1. amorphous HfO$_{2}$ film surface with an areal OH density of 6.7/nm², reaction [C3H4F3S]* + Hf(NMe2)4 → NMe2* + [C3H4F3S]Hf(NMe2)3 (Hf(NMe2)4 = tetrakis(dimethylamido)hafnium) at a full inhibitor layer of CF3C2H4SH (bound by CF3C2H4SH + OH* → C3H4SF3* + H2O; 3.3 per nm²), supercell area of 1.19 nm²: ωB97M-V//r2SCAN+rVV10 (remark: not checked against measurements; one patch of a glass that a learned potential made) ΔE$_{r}$ for forming the adsorbed products from the non-interacting reactants -0.83 eV, ΔE$_{r}$ for non-interacting reactants going to non-interacting products 0.06 eV
2. bare tungsten(110), reaction [C8H17S]* + HfCl4 → Cl* + [C8H17S]HfCl3* at a full inhibitor layer of 1-octanethiol (bound by OctSH → C8H17S* + ½ H2; 6.1 per nm²), less one molecule per cell,, surface cell area 1.48 nm², p = 10 Pa: transition-state theory on r2SCAN+rVV10 (remark: not checked against measurements; from a constrained structure, not a true saddle; the product can fall back, so it assumes a further step that takes 1 s; the top may be a constrained point on the way into the layer; with estimated vibrations) log10 of the net rate per site in s⁻¹ at 150 °C, for this reaction in the absence of competing ones -15.4, log10 of the net rate per site in s⁻¹ at 250 °C, for this reaction in the absence of competing ones -13.8, log10 of the net rate per site in s⁻¹ at 350 °C, for this reaction in the absence of competing ones -13.8
3. bare TiN(100) surface, reaction Ru(tmm)(CO)3 → Ru(tmm)(CO)2* + CO* (Ru(tmm)(CO)3 = tricarbonyl(trimethylenemethane)ruthenium) at a full inhibitor layer of 1,2-ethanedithiol (bound by ethanedithiol → C2H5S2* + ½ H2; 3.4 per nm²), less one molecule per cell,, surface cell area 1.78 nm², p = 10 Pa: transition-state theory on r2SCAN+rVV10 (remark: not checked against measurements; from a constrained structure, not a true saddle; its electronic state is in doubt; other bonds change too; the product can fall back, so it assumes a further step that takes 1 s; the reference layer relaxed to a lower form; the top may be a constrained point on the way into the layer; with estimated vibrations) log10 of the net rate per site in s⁻¹ at 150 °C, for this reaction in the absence of competing ones -16.5, log10 of the net rate per site in s⁻¹ at 250 °C, for this reaction in the absence of competing ones -15.9, log10 of the net rate per site in s⁻¹ at 350 °C, for this reaction in the absence of competing ones -15.5
4. amorphous SiO2 with 4.1 OH per nm², bis(ethylcyclopentadienyl)ruthenium adsorbed on a full inhibitor layer of phenol (bound by phenol + OH* → C6H5O* + H2O; 4.1 per nm²), 1.45 nm² cell, gas at 10 Pa: transition-state theory on rev-vdW-DF2//r2SCAN+rVV10 (remark: not checked against measurements; one patch of a glass that a learned potential made; the slab has a lower form; with estimated vibrations) base-10 logarithm of the equilibrium fractional coverage of the intact adsorbate at 250 °C, without reactions -7.5
5. Ru(0001) surface covered by disordered RuO$_{2}$ with 3.8 OH/nm² (Ru native-oxide model), reaction RuCpEt(CO)2 → C9H9O2Ru* + H* (by C-H scission; RuCpEt(CO)2 = dicarbonyl(cyclopentadienyl)(ethyl)ruthenium), surface cell area 1.57 nm², p = 10 Pa: transition-state theory on rev-vdW-DF2//r2SCAN+rVV10 (remark: this method missed its lab check on sticking probabilities; its electronic state is in doubt; one patch of a glass that a learned potential made; the product can fall back, so it assumes a further step that takes 1 s) log10 of the net rate per site in s⁻¹ at 150 °C, for this reaction in the absence of competing ones 0.8, log10 of the net rate per site in s⁻¹ at 250 °C, for this reaction in the absence of competing ones -2.2, log10 of the net rate per site in s⁻¹ at 350 °C, for this reaction in the absence of competing ones -4.2, log10 of the net rate per site in s⁻¹ at 450 °C, for this reaction in the absence of competing ones -5.6
6. bare copper(111), reaction HfCp(NMe2)3 → Hf(C5H5)(NMe2)2* + NMe2* (HfCp(NMe2)3 = (cyclopentadienyl)tris(dimethylamido)hafnium) at a full inhibitor layer of (dimethylamino)dimethyl(octyl)silane (bound by SiMe2(nOct)(NMe2) → SiC12H28N* + ½ H2; 1.3 per nm²), surface cell area 1.48 nm², p = 10 Pa: transition-state theory on rev-vdW-DF2//r2SCAN+rVV10 (remark: not checked against measurements; an unconfirmed saddle; the product can fall back, so it assumes a further step that takes 1 s; with estimated vibrations) log10 of the net rate per site in s⁻¹ at 150 °C, for this reaction in the absence of competing ones -38.3, log10 of the net rate per site in s⁻¹ at 250 °C, for this reaction in the absence of competing ones -34.3, log10 of the net rate per site in s⁻¹ at 350 °C, for this reaction in the absence of competing ones -31.5
7. Ru(0001)-(2×2)-O (0.25 ML, hcp sites), reaction HfCp(NMe2)3 → C11H22HfN3* + H* (by C-H scission, on the surface's metal atoms; HfCp(NMe2)3 = (cyclopentadienyl)tris(dimethylamido)hafnium), supercell area of 1.01 nm²: r2SCAN+rVV10 (remark: crowded by its periodic images) d$_{TS}$(C–H) of the bond cleaved in the reaction 1.47 Å, lower bound on the saddle-point imaginary frequency 752 1/cm, ZPE correction to the transition-state energy, relative to the separated reactants -0.16 eV